Computed values

V_O near the HfO2/Si(001) interface, 3.2 Å into the amorphous HfO2 from interface 2, the lower (001) face of Si against HfO2, at a site bonded to 3 Hf / r²SCAN (remark: one site in one model; shallow levels aren't counted; a lower structure may be missing) / stable charge with the Fermi level at the VBM of Si 2 e / stable charge with the Fermi level at the CBM of Si 1 e
Cu at the bcc Mo Σ13 (510)[001] symmetric tilt boundary, one solute atom per 0.76 nm² / r²SCAN (remark: not checked against measurements) / free-surface segregation energy from a substitutional site in bulk Mo (negative if bound) (solute left where the cleavage finds it) -1.43 eV
α-Al2O3 [R-3c], interstitial Ir, net spin 0 μB at charge -1 and 1 μB at charge -2 / r2SCAN + one-dimensional multiphonon theory with HSE06 coupling (remark: the same atoms are lower as another defect; one vibration describes it poorly; such values missed their lab check badly, and real capture can be far faster) / direct multiphonon capture cross-section at 300 K (electron capture at charge -1) 7.9e-24 cm²
bare wz-ZnO(10-10), ligand transfer O* + Hacnac → O-H* + acnac* (acnac = 4-iminopent-2-en-2-olate), which hands acnac to a top Zn atom (originally bonded to 3 O), 1.34 nm² cell / transition-state theory on rev-vdW-DF2//r2SCAN+rVV10 (remark: not checked against measurements) / log10 of the rate constant of crossing the barrier in s⁻¹ (from the adsorbed state, 150 °C) 11.6 / log10 of the rate constant of crossing the barrier in s⁻¹ (from the adsorbed state, 250 °C) 11.9 / log10 of the rate constant of crossing the barrier in s⁻¹ (from the adsorbed state, 350 °C) 12.1
amorphous InGaZnO4, O atom (bonded to 1 In and 2 Ga; 3.14 Å from the defect) at an O vacancy (charge +2; the missing O was bonded to 3 In and 1 Ga; nearest metals In at 2.2 Å, Ga at 2.4 Å, In at 2.4 Å, In at 2.6 Å and Ga at 3.4 Å) / r²SCAN (remark: such values missed their lab check; a learned potential made the glass) / quadrupole coupling C_Q of ¹⁷O 3.76 MHz / field-gradient asymmetry η 0.72
gaseous HfF2Cl2, name: dichlorodifluorohafnium / ωB97M-V without VV10//ωB97X-D3(BJ) / dipole moment 0.11 D
benzotriazole adsorbed on TiN(111), with a full layer of O in the places of the next N, coverage 1.08 per nm², intact / rev-vdW-DF2 (remark: not checked against measurements; an idealized termination; a bond of the surface opens) / adsorption energy (negative if bound) -0.75 eV
GaN, B–Li complex (BGa–LiGa), in its lowest form at each charge / DD-r2SCAN (remark: not checked against measurements) / lowest principal value of the elastic dipole (positive if it expands the crystal) (charge -2, Fermi level at the valence band top) -17.6 eV / middle principal value of the elastic dipole (positive if it expands the crystal) (charge -2, Fermi level at the valence band top) -13.3 eV / highest principal value of the elastic dipole (positive if it expands the crystal) (charge -2, Fermi level at the valence band top) -12.0 eV
2D GeSe (monolayer, SnS prototype), at +2% biaxial strain, uniform polarization reversal at fixed lattice, s is the path length over all atoms / r2SCAN+rVV10 (remark: not checked against measurements) / polar displacement of the metals along the armchair axis at s = 0.2 Å 0.55 Å / polar displacement of the metals along the armchair axis at s = 0.45 Å 0.39 Å / polar displacement of the metals along the armchair axis at s = 0.68 Å 0.23 Å / polar displacement of the metals along the armchair axis at s = 1.06 Å 0.03 Å / polar displacement of the metals along the armchair axis at s = 1.31 Å 0.00 Å
bimolecular gas-phase abstraction step CH3 + MoO2I2 → CH3I + MoO2I / ωB97M-V//ωB97X-D3(BJ) / Eckart tunneling factor at the highest transition state (100 °C) 1 / Eckart tunneling factor at the highest transition state (200 °C) 1 / Eckart tunneling factor at the highest transition state (300 °C) 1 / Eckart tunneling factor at the highest transition state (400 °C) 1
gaseous AlCl(NH2)⁻, singlet, anion of: amidochloroaluminium / ωB97X-D3(BJ) / zero-point energy 0.699 eV / lowest harmonic wavenumber 196 cm-1 / highest harmonic wavenumber 3665 cm-1
ZrO2:Ce (Pca2₁, Ce on 6.25% of cation sites), (111) film at -2% biaxial strain, one quasi-random Zr30Ce2O64 cell / DFT-LDA (remark: not checked against measurements) / mean static permittivity (at fixed strain) 25.3 / static permittivity normal to the film (at fixed strain) 26.2 / mean optical permittivity 5.66 / static permittivity along the long axis a (at fixed strain) 21.3 / static permittivity along b (at fixed strain) 26.4 / static permittivity along the polar axis c (at fixed strain) 28.3
gaseous BH, name: boron monohydride / ωB97M-V//ωB97X-D3(BJ) (remark: not checked against measurements) / vertical electron affinity 0.12 eV
polar orthorhombic (Pca21) Hf0.5Zr0.5O2 with S on 6.25% of the anion sites, stress-free, one quasi-random Hf16Zr16O60S4 cell / r2SCAN+rVV10 / density 8.110 g/cm³ / effective polar phonon frequency 286 cm-1
AlBr + H⁺ + 2e⁻ channel in the electron ionization of gas-phase AlHBr / PBE0-D3(BJ)//ωB97X-D3(BJ) (remark: not checked against measurements) / thermochemical threshold energy at 0 K 15.19 eV
all-amorphous ZrO2-on-SiO2 stack, Zr atom (bonded to 5 O at 1.98 to 2.16 Å; 0.9 Å into the amorphous ZrO2 from the interface) in a stack / HSE06 ΔSCF (remark: atoms' shifts narrowly missed their lab check; one small model of the interface) / core-level Zr 3d binding-energy shift (relative to the mean line inside the amorphous ZrO2) 0.25 eV
HfSiO4 [I41/amd, tetragonal], Si-site vacancy (VSi), net spin 1 μB at charge -1 and 2 μB at charge -2, in a metastable form at charge -1 / HISS (remark: may be a broken-symmetry spin state; one charge is never the lowest (negative U); the spin is unsure; such values missed their lab check) / relaxation energy (charge -1, from the geometry of charge -2) 1.67 eV / Huang Rhys factor (charge -1, from the geometry of charge -2) 54 / effective phonon energy (charge -1, along the -1/-2 configuration coordinate) 27 meV / relaxation energy (charge -2, from the geometry of charge -1) 1.65 eV / Huang Rhys factor (charge -2, from the geometry of charge -1) 51 / effective phonon energy (charge -2, along the -1/-2 configuration coordinate) 28 meV
AlCl3 adsorbed on Si0.5Ge0.5(100)-(2×1), with one H on each dimer atom, coverage 0.82 per nm², intact / RPA@PBEsol//r2SCAN+rVV10 (remark: not checked against measurements; one random arrangement of the alloy; counts from the monomer, though the vapour can be largely dimers) / adsorption energy (negative if bound) -0.68 eV
one In atom on free-standing graphene with a trivacancy / r2SCAN+rVV10 (remark: this method missed its lab check) / binding energy (at its deepest site, against the free atom, positive if bound) 3.35 eV / energy relative to the free atom (at the transition state for passing through) -2.53 eV / energy relative to bulk In (at its deepest site) -0.70 eV / energy relative to bulk In (at the transition state for passing through) 0.11 eV / energy relative to an adatom on the pristine sheet (at its deepest site) -2.41 eV / energy relative to an adatom on the pristine sheet (at the transition state for passing through) -1.59 eV
gas-phase reaction ReO3(OiPr) → ReO3 + OiPr / a collision-limit estimate on CCSD(T)//PBE0-D3(BJ) (remark: not checked against measurements) / log10 of an upper bound on the high-pressure rate constant in s⁻¹ (200 °C) -26.7 / log10 of an upper bound on the high-pressure rate constant in s⁻¹ (300 °C) -18.6 / log10 of an upper bound on the high-pressure rate constant in s⁻¹ (400 °C) -12.9
substitutional F at the O site in a-InGaZnO with In:Ga:Zn = 5:1:6, at an O site originally bonded to In at 1.99 Å, In at 2.19 Å, In at 2.20 Å, In at 2.24 Å, Fermi level at the conduction band minimum, against ½F2 and ½O2 / r²SCAN (remark: a learned potential made the glass; not checked against measurements; one site in one model) / formation energy (charge +1) -0.98 eV
bare C54 TiSi2(001) surface, reaction Si(nPr)(OMe)3 → C6H15O3Si* + H* (by C-H scission; Si(nPr)(OMe)3 = trimethoxy(propyl)silane), 1.57 nm² cell / RPBE//r2SCAN+rVV10 (remark: r2SCAN+rVV10 missed its lab check on barriers; the slab has a lower form) / transition-state energy (relative to the separated reactants) 1.20 eV
a-InZnO (In:Zn = 1:2), O atom (of a hydroxyl; neighbours Zn at 2.07 Å (which has 4 O), In at 2.16 Å (5 O), In at 2.20 Å (6 O); H at 0.966 Å; 0.97 Å from the defect) at interstitial H (charge +1; as a hydroxyl; nearest metals Zn at 2.5 Å, Zn at 2.6 Å, In at 2.6 Å, In at 2.6 Å and Zn at 2.8 Å) / HSE06 on r2SCAN geometries (remark: such values missed their lab check; a learned potential made the glass) / quadrupole coupling C_Q of ¹⁷O -6.75 MHz / field-gradient asymmetry η 0.29
Si(100)-(2×1), with one OH and one H on each dimer, and every OH on the same side of the row, after replacing 2.5 OH per nm² by Cl, removal of one surface atom as SiCl2(g), 1.18 nm² cell / RPBE//r2SCAN+rVV10 (remark: not checked against measurements; an upper bound) / removal energy (at the easiest site found, with any ligands taken from the surface) 4.34 eV
amorphous SiO2 surface bearing 4.1 OH groups per nm², reaction O-[C8H11O2Si]* + MoO2Cl2 → O-MoOCl2(O[C8H11O2Si])* at a full inhibitor layer of trimethoxy(phenyl)silane (bound by SiPh(OMe)3 + H* → SiC8H11O2* + CH4O; 2.1 per nm²), 1.45 nm² cell / r2SCAN+rVV10 (remark: one patch of a glass that a learned potential made; the slab has a lower form) / reacting Si-O distance at the transition state (shorter of two) 1.80 Å / reacting Si-O distance at the transition state (longer of two) 2.11 Å / reacting Mo-O distance at the transition state 2.10 Å
ZnO (space group P63mc) with 1.39% Ga occupancy of the Zn sites (5.9×10²⁰ Ga atoms per cm³), periodic array of neutral dopants, at the undoped r2SCAN lattice, no spin-orbit coupling / LAK on r2SCAN geometries (remark: not checked against measurements) / dopant scattering potential for electrons (rms matrix element times cell volume, between states 0.40 Å⁻¹ apart and 0.54 eV from the band edge) 79 eV Å³
C2H4 adsorbed on bare Co(0001), coverage 1.19 per nm², intact / rev-vdW-DF2 / shortest bond from adsorbate C to surface Co 2.05 Å
pair of neutral Mn and Sb atoms in vacuum, lowest electronic state found, classical scattering by the repulsive part of the potential, by centre-of-mass energy / scalar-relativistic Hartree-Fock (remark: not checked against measurements) / momentum-transfer cross section (at 100 eV) 4.72 Å² / momentum-transfer cross section (at 300 eV) 2.87 Å² / momentum-transfer cross section (at 1000 eV) 1.48 Å² / momentum-transfer cross section (at 3000 eV) 0.779 Å²
the gas-phase protolysis PtCl2(CO)2 + HCOOH → Pt(HCOO)Cl(CO)2 + HCl / r2SCAN-D4//ωB97X-D3(BJ) (remark: the same calculation in ωB97M-V missed its lab check on transition metals' reaction enthalpies) / reaction enthalpy at 298 K 19.3 kJ/mol
elementary step N(CH3)2* → CH3NCH2* + H* on the Al-terminated (110) surface of γ-TiAl / RPBE//rev-vdW-DF2 / activation barrier from the adsorbed reactant 1.42 eV
OsSi [Pm-3m], jump of one host Si atom into a neighboring Si vacancy, 2.94 Å jump with fractional vector 1, 0, 0 / PBEsol + a wind-force scattering model (remark: the same calculation in r2SCAN missed its lab check; the scattering model may not suit this case; the calculated sign isn't robust; its sign is often wrong in transition metals) / electron-wind coefficient K, the wind's effective charge times the resistivity (negative if pushed along the electron flow) (current along the jump) -12 μΩ cm
m-HfO2, Zr–H complex (Zr_Hf–H_i), charge +1, C1 symmetry, local vibrational mode: the highest of 2, mainly a stretch of O-H / r²SCAN / harmonic wavenumber 3488 cm-1 / harmonic wavenumber (D in place of the defect's H) 2536 cm-1 / harmonic wavenumber (¹⁸O in place of ¹⁶O at an O 0.98 Å from the defect's H) 3478 cm-1